According to RPBE on r2SCAN geometries, Ta migration by the vacancy mechanism in Ni2Al3 (space group P-3m1) (on Ni's site, paired with a vacancy of Ni) (remark: not checked against measurements; an upper bound; activation energies built on it missed their lab check) has a migration barrier (within the (001) plane) of 2.10 eV and a top of the highest hop in which the guest moves (above the lowest guest-vacancy pair) of 2.03 eV.
At the harmonic transition-state theory on r2SCAN+rVV10//rev-vdW-DF2 level, the surface reaction RhCl(PF3)2(ads) + B(ads) → Rh(PF3)2(ads) + BCl(ads) on Rh(100) (remark: the same calculation in rev-vdW-DF2 missed its lab check on barriers; a ligand is bound by another atom than usual; the barrier may be far too high, as the path may not begin at the reactant's lowest pose) shows a log10 of the backward rate constant in s⁻¹ (300 °C, per site at unit coverages) of 6.0.
At the r2SCAN molecular dynamics level, a knocked-on nitrogen atom in BN (hexagonal BN structure, atom with 3 B neighbours, 192 atoms at 0 K, lattice from r2SCAN+rVV10, recoil direction [-0.1 -0.52 0.62 1] (77° from a bond), passing 1.2 Å from the B atom 3.0 Å along the path) shows a farthest excursion of the struck atom (after a recoil of 11.9 eV) of 1.58 Å, a farthest excursion of the struck atom (after a recoil of 14.3 eV) of 1.77 Å, a farthest excursion of the struck atom (after a recoil of 17.2 eV) of 2.00 Å, a farthest excursion of the struck atom (after a recoil of 20.6 eV) of 3.06 Å, a farthest excursion of the struck atom (after a recoil of 22.6 eV) of 3.19 Å and a farthest excursion of the struck atom (after a recoil of 24.8 eV) of 3.14 Å.
According to r2SCAN, carbon hopping between interstitial positions in MoP (space group No. 187) (highest-lying saddle configuration for diffusion in 3D, carbon neighboured by 1 P and 1 Mo, host phosphorus dislodged from lattice sites) has a Bader charge of C of -1.53 e and a Bader volume of C of 10.6 Å³.
According to r2SCAN+rVV10, the band of the rock of CH3 bonded to N (mixed with the N-C stretch of CH2 bonded to C and N; N-C stretch of CH3 bonded to N; the 2nd highest in wavenumber of 3 such; 6 modes per cell) at the reacting site after the step Hf(NEtMe)4 → Hf(NEtMe)3* + NEtMe* on bare (0001) surface of β-Si3N4 (cell area 1.5 nm²) (remark: not checked against measurements; the product may have lower forms) has an infrared intensity (per cell, field normal to the surface) of 4.2 km/mol.
According to optB88-vdW//rev-vdW-DF2, AlH2(N(CH3)2) on NiAl(100) terminated by aluminum (remark: the same calculation in rev-vdW-DF2 missed its lab check on binding energies) has a harmonic free energy of adsorption at 10 Pa (200 °C) of -1.59 eV, a harmonic free energy of adsorption at 10 Pa (300 °C) of -1.29 eV and a harmonic free energy of adsorption at 10 Pa (400 °C) of -1.00 eV.
At the HSE06 on r2SCAN+rVV10 geometries level, scandium-doped tetragonal HfO2 (space group P42/nmc) with Sc on 12.5% of its cation sites and compensating vacancies on 3.12% of its O sites (in-plane cell vectors of the polar phase's (111) plane scaled by +2% biaxial strain, own orientation of lowest energy, one special quasi-random Hf28Sc4O62 cell) (remark: not checked against measurements; the tetragonal cell is distorted, and is tetragonal only on average) shows a highest filled level relative to the polar Pca21 film's (aligned at the anions) of -0.08 eV and a lowest empty level relative to the polar Pca21 film's (aligned at the anions) of 0.62 eV.
At the ωB97X-D3(BJ) level, the transition state of the gas-phase ligand exchange Ir(acac)(cod) + SiH(CH3)3 → IrH(cod) + Si(CH3)3(OC(CH3)(CHC(CH3)(O))) (singlet path, step 2 of 2; acac: acetylacetonate, cod: 1,5-cyclooctadiene) shows a Si-O distance (bond that the reaction forms) of 1.77 Å and a Si-O Mayer bond order (bond that the reaction forms) of 0.70.
According to r2SCAN on HSE06 geometries, Ti on Al's site next to interstitial H in wurtzite AlN (space group P63mc) (charge -2, spin 1, about Cs symmetry, nucleus: H with 1 Ti at 1.76 Å and 2 Al at 1.78 Å, part of the defect, 1.76 Å from the atom with the most spin) has an isotropic ¹H hyperfine coupling a of -17.8 MHz, an axial ¹H hyperfine coupling b (A∥ = a + 2b) of 8.87 MHz and a net spin on the atom (in its Voronoi cell) of 0.101 electrons.
At the HSE06 on r2SCAN geometries level, an O atom (bonded to 1 In and 2 Ga; 3.96 Å from the defect) at interstitial H (charge -1; as a hydroxyl; nearest metals Ga at 2.5 Å, In at 2.6 Å, Ga at 2.8 Å, In at 2.9 Å and Ga at 2.9 Å) in non-crystalline In-Ga oxide of metal composition In:Ga = 1:2 (remark: such values missed their lab check; a learned potential made the glass; metals trap two of the electrons, and in HSE06 such forms are almost never as stable as charge +1; includes a lasting rearrangement of the glass) shows a quadrupole coupling C_Q of ¹⁷O of 5.40 MHz.
According to RPBE//rev-vdW-DF2, Hf(NH3)F2(ads) → HfF2(ads) + NH3(ads) on mixed-terminated (Hf/N) HfN(100) has an activation barrier from the adsorbed reactant of 0.95 eV.
At the PBE0-D3(BJ)/SMD//B3LYP-D4 level, the gallium silicate model compound SiF3-OGa(OH)2(H2O) undergoing Si–O cleavage by HF combined with H3O⁺ in aqueous medium (extra explicit H2O: 3, etchant: 1 mol/L, preassociated, mechanism: associative) (remark: this method missed its lab check; the metal has fewer neighbors than in many solids, so may react far more easily than its film; the metal may hold too few waters; forms with a further bridge, which can be much lower, were left out) shows a Gibbs energy barrier at 25 °C (largest rise from the reactants or any minimum reached first) of 40.4 kJ/mol and a log10 of the Eyring rate per bond in s⁻¹ (25 °C, 1 mol/L of preassociated etchant) of 5.7.
According to r2SCAN, the 12 O atoms (those within 4 Å of the defect) at interstitial H (charge -1; as H on metal; nearest metals In at 1.7 Å, In at 2.1 Å, In at 2.9 Å, Ga at 3.0 Å and In at 3.6 Å) in non-crystalline In-Ga oxide of metal composition In:Ga = 3:1 (remark: not checked against measurements; a learned potential made the glass; usually not the lowest form at this charge; includes a lasting rearrangement of the glass; without the cell's charged background, about 0.2 eV higher per unit of positive charge) has a mean initial-state O 1s binding-energy shift (relative to the same atoms without the defect) of 0.03 eV.
At the PBEsol ΔSCF on r2SCAN+rVV10 geometries level, a surface Si atom (bonded to O and Si, and to 2 O of the adsorbate; 1.1 Å below the adsorbate-free surface's top heavy atom) beside reacted RuO4 (split into O2Ru (on Ge and Si), O (on Si) and O (on Ge and Si)) on Si0.5Ge0.5(100) with Si–OH and Ge–H on every dimer, alternating sides along the dimer row (areal coverage of 0.82 per square nanometer) (remark: its lab check passed, but had no case like this; one random arrangement of the alloy; other products may be lower) shows a core-level Si 2p3/2 binding energy (from the vacuum level of the adsorbate-free surface, calibrated to one measured line) of 105.54 eV and a core-level Si 2p3/2 binding-energy shift (relative to the substrate's own line) of 1.78 eV.
According to ωB97X-D3(BJ), the post-reactive complex for MoF5 + SiH(CH3)3 → MoHF4 + SiF(CH3)3 (ligand exchange, gas phase) (multiplicity: doublet) has a Si-F distance (bond that the reaction forms) of 1.67 Å and a Si-F Mayer bond order (bond that the reaction forms) of 0.78.
According to RPBE//rev-vdW-DF2, the SiH3SiH2SiH2–H bond-breaking step Si3H8* → SiH3SiH2SiH2* + H* on Si-terminated CoSi2(111) with 1.8 PF3 nm⁻² preadsorbed (surface cell area 1.12 nm²) (remark: not checked against measurements) has a reaction energy (each species adsorbed separately) of -0.65 eV.
At the HSE06 level, F on O's site next to N on O's site in monoclinic ZrO2 (space group P21/c) (charge -1, spin 1/2, on the O site with 4 Zr at a mean 2.21 Å and the O site with 3 Zr at a mean 2.09 Å, about C1 symmetry, nucleus: F with 3 Zr at 2.18 to 2.31 Å, part of the defect, 2.18 Å from the atom with the most spin) shows a net spin on the atom (in its Voronoi cell) of 0.011 electrons and a net p spin on the atom (in its PAW sphere) of 0.002 electrons.
According to r2SCAN on HSE06 geometries, the complex formed by a substitutional magnesium impurity at the silicon site and a substitutional phosphorus impurity at the carbon site (Mg_{Si}–P_{C}) in 4H-SiC (4H polytype, charge 0, spin 1/2, on the quasi-cubic site of C and the quasi-cubic site of Si, about Cs symmetry, nucleus: C with 4 Si at 1.88 to 1.90 Å, 2.83 Å from the atom with the most spin, mean of 2 alike) has a net spin on the atom (in its Voronoi cell) of 0.061 electrons.
According to CCSD(T)//ωB97X-D3(BJ), the gas-phase dissociative ionization e⁻ + InCl3(NHMe2) → InCl3⁺ + HNMe2 + 2 e⁻ (remark: not checked against measurements) has a thermochemical threshold energy at 0 K of 12.67 eV.
At the PBEsol on r2SCAN geometries level, scandium diffusing by the vacancy mechanism in ZrSi2 (space group No. 63) (substitutional on the Zr site, bound to V_Zr, lattice parameters c < a < b) (remark: not checked against measurements) shows a solute-vacancy binding energy (positive if they attract) of -0.07 eV.
At the LDA level, AlGaS2Se in a single α-In2Se3-type layer with bottom-up stacking S, Al, Se, Ga, S (ref. polar phase with the 4-coordinated metal on the bottom, AbCaB stacking with both metals 6-coordinated and the central anion centred, fully relaxed lattice) (remark: not checked against measurements) shows an energy relative to the polar form of -161.19 meV per 5-atom cell.
According to PBEsol + non-self-consistent spin-orbit coupling on rescaled r2SCAN geometries, a substrate-free layer, 1.2 nm thick, parallel to the (10-10) plane of NbSi2 (space group No. 180) (17-layer slab, Si-terminated on both sides, outermost Si–Si interlayer spacing 0.66 Å before relaxation, transport along [1-210] at 300 K) (remark: not checked against measurements) has a ballistic conductance per width of 3.28 G₀/nm, a ballistic conductance per cross-sectional area of 0.212 ×10¹⁵ S/m², a ratio to the bulk's ballistic conductance per area of 0.589 and a ratio to the bulk's conductivity (at the same constant relaxation time) of 0.272.
At the r2SCAN with semicore states level, an O atom (bonded to 1 Ga and 3 Zn at 1.93 to 2.07 Å) in amorphous indium gallium zinc oxide with an atomic ratio of In:Ga:Zn = 1:3:6 (defect-free, melt-quenched sample 7) (remark: such values missed their lab check; a learned potential made the glass) shows a quadrupole coupling C_Q of ¹⁷O of 1.20 MHz.
At the r2SCAN on HSE06 geometries level, F on O's site next to a vacancy of O in HfSiO4 (space group I41/amd) (charge 0, spin 1/2, about Cs symmetry, nucleus: O with 1 Si at 1.63 Å and 2 Hf at 2.13 to 2.24 Å, 2.97 Å from the atom with the most spin) (remark: this charge is never the stable one; in a test radical the isotropic part was over 25% off the all-electron value) shows an isotropic ¹⁷O hyperfine coupling a of -8.01 MHz and an axial ¹⁷O hyperfine coupling b (A∥ = a + 2b) of -1.43 MHz.